Simulation summary

Q: What does DFT-r2SCAN give for Hf2N2Se (P-3m1, trigonal)?
A: The density is 10.29 g/cc, the average nearest-neighbor distance is 2.283 angstrom, the unit-cell parameter a is 3.611 angstrom, the cell length c is 6.631 angstrom and the shortest interatomic distance involving Hf is 2.128 angstrom.

Task: estimate the DFT-PBEsol result for Zr2CSn MAX phase (P63/mmc, hexagonal).
Answer: density 7.390 g/cc, average nearest-neighbor distance 2.490 angstrom, unit-cell parameter a 3.339 angstrom, cell length c 14.57 angstrom and mean Zr-site bond distance (CN = 3) 2.294 angstrom
In the lab, it shows a density of 7.2 g/cm³ (theoretical density from lattice parameters) and a = 3.358, c = 14.57 Å (211 MAX phase).

Task: estimate the DFT-r2SCAN result for Ti3Zn2Al (P4/mmm, tetragonal).
Answer: density 5.397 g/cc, average nearest-neighbor distance 2.778 angstrom, unit-cell parameter a 2.817 angstrom, cell length c 11.69 angstrom and mean Al-site bond distance (CN = 12) 2.814 angstrom

Task: estimate the DFT-PBEsol result for Lu2Ni2Te (P-6m2, hexagonal).
Answer: density 9.640 g/cc, average nearest-neighbor distance 2.671 angstrom, unit-cell parameter a 3.956 angstrom, cell length c 7.561 angstrom and mean Lu-site bond distance (CN = 9) 2.929 angstrom

Task: estimate the r2SCAN+D3(BJ) result for BeSe (P-3m1, trigonal).
Answer: density 4.000 g/cc, average nearest-neighbor distance 2.221 angstrom, unit-cell parameter a 3.638 angstrom, cell length c 6.375 angstrom and shortest interatomic distance involving Be 2.221 angstrom
As measured, BeSe (sphalerite, F-43m) has a density of 4.315 g/cm³.

Q: What does DFT-r2SCAN give for Ni2Si (Fm-3m, cubic)?
A: The density is 6.629 g/cc, the average nearest-neighbor distance is 2.279 angstrom, the unit-cell parameter a is 5.263 angstrom and the mean Ni-site bond distance (CN = 4) is 2.279 angstrom.
As measured, Ni2Si (orthorhombic, Pnma) has a density of 7.4 g/cm³ (298 K).

Q: What does DFT-r2SCAN give for Ti3Ge (Pm-3m, cubic)?
A: The density is 5.625 g/cc, the average nearest-neighbor distance is 2.826 angstrom, the unit-cell parameter a is 3.997 angstrom and the mean Ti-site bond distance (CN = 12) is 2.826 angstrom.

Q: What does DFT-r2SCAN give for InGa2BSb4 (R3m, rhombohedral)?
A: The density is 5.641 g/cc, the average nearest-neighbor distance is 2.543 angstrom, the unit-cell parameter a is 4.259 angstrom, the cell length c is 42.28 angstrom and the mean distance between the Sb site and its first-shell neighbors is 2.599 angstrom.

Task: estimate the r2SCAN+D3(BJ) result for VSnSSe3 (Cm).
Answer: density 5.313 g/cc, average nearest-neighbor distance 2.511 angstrom, unit-cell parameter a 6.232 angstrom, unit cell dimension b 3.675 angstrom, cell length c 11.97 angstrom and β angle of the conventional unit cell 90.18 degrees

Q: What does DFT-r2SCAN give for BaZnSnSi2 (I-4m2, tetragonal)?
A: The density is 5.328 g/cc, the average nearest-neighbor distance is 2.759 angstrom, the unit-cell parameter a is 4.930 angstrom, the cell length c is 9.683 angstrom and the mean Sn-site bond distance (CN = 4) is 2.745 angstrom.

Task: estimate the DFT-r2SCAN result for Mg4Nb2O9 (P63/m).
Answer: density 4.275 g/cc, average nearest-neighbor distance 1.932 angstrom, unit-cell parameter a 5.219 angstrom, cell length c 14.06 angstrom and mean distance between the Mg site and its first-shell neighbors 2.344 angstrom

Q: What does DFT-r2SCAN give for BaSrScNbO6 (Cm, monoclinic)?
A: The density is 5.611 g/cc, the average nearest-neighbor distance is 2.141 angstrom, the unit-cell parameter a is 9.981 angstrom, the unit cell dimension b is 5.771 angstrom, the cell length c is 5.781 angstrom and the β angle of the conventional unit cell is 125.3 degrees.

Task: estimate the DFT-r2SCAN result for zinc blende BAs (-1% uniaxial strain along [001]).
Answer: density 5.224 g/cc, average nearest-neighbor distance 2.068 angstrom, shortest center-to-vertex distance in the B coordination polyhedron 2.068 angstrom, maximum first-shell bond length around boron 2.068 angstrom and ⟨ε⊥⟩ 0.197 %
As measured, unstrained BAs (F-43m) has a density of 5.22 g/cm³.

Q: What does DFT-r2SCAN give for Zr2NbC (P-6m2)?
A: The density is 6.809 g/cc, the average nearest-neighbor distance is 2.474 angstrom, the unit-cell parameter a is 3.203 angstrom, the cell length c is 15.77 angstrom and the mean Nb-site bond distance (CN = 3) is 2.206 angstrom.

Task: estimate the DFT-r2SCAN result for La6Sb2Bi3As (C2, monoclinic).
Answer: density 7.001 g/cc, average nearest-neighbor distance 3.216 angstrom, unit-cell parameter a 8.029 angstrom, unit cell dimension b 13.90 angstrom, cell length c 8.021 angstrom and β angle of the conventional unit cell 109.5 degrees

Q: What does DFT-r2SCAN give for CaI2 (P-62m, hexagonal)?
A: The density is 4.619 g/cc, the average nearest-neighbor distance is 3.321 angstrom, the unit-cell parameter a is 8.592 angstrom, the cell length c is 4.957 angstrom and the average bond length from Ca to its 9 closest atoms is 3.445 angstrom.
As measured, CaI2 (hexagonal, P-3m1) has a density of 3.96 g/cm³.

Task: estimate the DFT-r2SCAN result for CSi7 (P-4m2, tetragonal).
Answer: density 2.495 g/cc, average nearest-neighbor distance 2.217 angstrom, unit-cell parameter a 3.649 angstrom, cell length c 10.43 angstrom and mean C-site bond distance (CN = 4) 2.076 angstrom

Task: estimate the r2SCAN+D3(BJ) result for Hf2Se4I3Br (P1).
Answer: density 6.026 g/cc, average nearest-neighbor distance 2.623 angstrom, unit-cell parameter a 7.126 angstrom, unit cell dimension b 7.191 angstrom, cell length c 7.406 angstrom and average bond length from I to its 2 closest atoms 2.973 angstrom

Q: What does DFT-r2SCAN give for ZnInNO (Pmc21)?
A: The density is 6.284 g/cc, the average nearest-neighbor distance is 2.038 angstrom, the unit-cell parameter a is 3.486 angstrom, the unit cell dimension b is 5.809 angstrom, the cell length c is 5.486 angstrom and the mean In-site bond distance (CN = 4) is 2.120 angstrom.

Task: estimate the DFT-r2SCAN result for Mn5SbAs4 (Immm).
Answer: density 6.157 g/cc, average nearest-neighbor distance 2.613 angstrom, unit-cell parameter a 3.737 angstrom, unit cell dimension b 5.329 angstrom, cell length c 18.86 angstrom and mean Mn-site bond distance (CN = 6) 2.660 angstrom

Q: What does DFT-PBEsol give for ZrTaP (P-62m)?
A: The density is 10.16 g/cc, the average nearest-neighbor distance is 2.615 angstrom, the unit-cell parameter a is 6.990 angstrom, the cell length c is 3.512 angstrom and the mean Ta-site bond distance (CN = 12) is 2.877 angstrom.

Q: What does DFT-r2SCAN give for Ni2SnPbO6 (R3, rhombohedral)?
A: The density is 7.803 g/cc, the average nearest-neighbor distance is 2.052 angstrom, the unit-cell parameter a is 5.328 angstrom, the cell length c is 14.00 angstrom, the average bond length from Sn to its 6 closest atoms is 2.091 angstrom and the average bond length from Pb to its 6 closest atoms is 2.213 angstrom.

Q: What does DFT-r2SCAN give for CdTaN2 (I41/amd, tetragonal)?
A: The density is 11.23 g/cc, the average nearest-neighbor distance is 2.205 angstrom, the unit-cell parameter a is 4.494 angstrom, the cell length c is 9.411 angstrom and the mean Cd-site bond distance (CN = 6) is 2.341 angstrom.

Q: What does DFT-r2SCAN give for La3O2S (P-3m1, trigonal)?
A: The density is 6.770 g/cc, the average nearest-neighbor distance is 2.654 angstrom, the unit-cell parameter a is 3.792 angstrom, the cell length c is 9.470 angstrom and the mean O-site bond distance (CN = 6) is 2.611 angstrom.